{"formula": "Σ31 (7-32)[11-2] symmetric tilt grain boundary in bcc Ta", "xc": "r²SCAN", "minimum Ta-Ta internuclear distance [angstrom]": 2.57}